B33 ZrNi, (0 0 1) facet, film thickness 6.1 Å by revPBE -> average DOS within approximately ±0.2 eV of the Fermi level 1.080 states/eV per atom
monoclinic MgPb₄SnSe₅S (Pm) by PET-OMAD-S (machine-learned potential) -> compression modulus 49 GPa
cubic ordered ZnSe₀.₂₅S₀.₇₅ (P4̄3m) by GGA-PBEsol -> density ρ 4.532 g/cc, avg. NN distance rNN 2.341 Å, lattice parameter a 5.429 Å, mean nearest-neighbour (NN) distance of selenium for a coordination number of 4 2.413 Å, mean nearest-neighbour (NN) distance of sulfur for a coordination number of 4 2.331 Å
orthorhombic vanadium dioxide (VO₂) (Pnma) by r²SCAN -> maximum local spin moment 1.095 μB
stage-1 LiC₆, (101̄0) facet, film thickness 14.9 Å by GGA-PBEsol -> surface energy per unit area 4.07 J/m2
tetragonal YCoGa₅ (P4/mmm), neutral Y-site vacancy, 28-atom supercell, elemental reference states by r²SCAN -> formation energy 3.12 eV
orthorhombic B₆P₄SbAs (C222) by GGA-PBEsol (remark: doubtful) -> static εr 10.2
hexagonal lead sulfide (PbS) (P6₃mc) by DFT-LDA (remark: doubtful: it includes the strain energy of another functional's geometry) -> E_f -0.50 eV/atom; vs observed: PbS (galena, Fm-3m): formation enthalpy = -100.42 kJ/mol (298 K)
HfTiN2 (P-6m2), (11-20) surface, 7.5 Å film by DFT-LDA -> surface energy per unit area 3.18 J/m2
Y2O3 (R-3c), neutral H interstitial, 30-atom cell, Y-rich by DFT-LDA -> formation energy 2.10 eV
MgCdGe2P4 (I-4) by GGA-PBEsol -> density ρ 3.829 g/cc, avg. NN distance rNN 2.382 Å, lattice parameter a 5.734 Å, c lattice constant 10.71 Å, mean nearest-neighbour (NN) distance of cadmium for a coordination number of 4 2.549 Å, mean nearest-neighbour (NN) distance of magnesium for a coordination number of 4 2.521 Å
tetragonal BaTeS₂ (P4̄2₁m), (1 0 0) facet, film thickness 3.6 Å by r²SCAN -> EA 3.26 eV
TaMoS2Te2 (P-6m2), Sb substituting for Mo, 1 in 4 by GGA-PBEsol (remark: doubtful) -> average DOS within approximately ±0.4 eV of the Fermi level 0.571 states/eV per atom
hexagonal manganese diboride (MnB₂) (P6/mmm), neutral H interstitial, B-rich environment, 24 atoms per supercell by SevenNet-l3i5 (machine-learned potential) -> formation energy 0.94 eV
trigonal MgCd₂ZnS₄ (P3m1), neutral S-site vacancy (next to 3 Cd and 1 Zn), 32-atom supercell, elemental reference states by GGA-PBE (remark: doubtful: it includes the strain energy of another functional's geometry) -> formation energy 2.45 eV
rhombohedral indium oxide, (0001) facet, film thickness 12.3 Å by GGA-PBE -> surface energy per unit area 1.04 J/m2
hexagonal ZrWN₂ (P6̄m2) by PET-OMAD-S (machine-learned potential) -> E_f -0.93 eV/atom
NbSSe (P3m1), In substituting for Nb (site 1 of 4), 8.33% In by GFN1-xTB (tight binding) (remark: doubtful: it relaxed to a cell whose proportions differ from the given one's by over 8%) -> average DOS within approximately ±0.4 eV of the Fermi level 0.966 states/eV per atom
monoclinic ordered SnS₀.₅Se₁.₅ (P2₁/m), sheet, number of layers: 3 by PBEsol+D3(BJ) (remark: doubtful) -> EA 5.38 eV
rhombohedral ordered Hg₀.₂Zn₀.₈S (R3m), (112̄0) facet, film thickness 7.7 Å by SevenNet-0 (machine-learned potential) -> surface energy per unit area 0.34 J/m2
tetragonal K₂Ag₂TiTe₄ (P4₂/mcm) by r²SCAN -> density ρ 4.719 g/cc, avg. NN distance rNN 2.916 Å, lattice parameter a 6.389 Å, c lattice constant 14.69 Å, mean nearest-neighbour (NN) distance of potassium for a coordination number of 18 4.131 Å
monoclinic ordered Hf₀.₅Ti₀.₅Si (P2₁/m), (0 1 0) facet, film thickness 9.2 Å by PET-OMat-S (machine-learned potential) -> surface energy per unit area 1.82 J/m2
rhombohedral Ga₅InN₆ (R3), Zn replacing Ga (site 2 of 3), dopant: Zn, 20% by WC (remark: doubtful) -> total spin magnetic moment of the cell 0.000 μB, maximum local spin moment 0.000 μB
tetragonal Ta₅As₄ (I4/m) by GGA-PBEsol -> average DOS within approximately ±0.2 eV of the Fermi level 0.347 states/eV per atom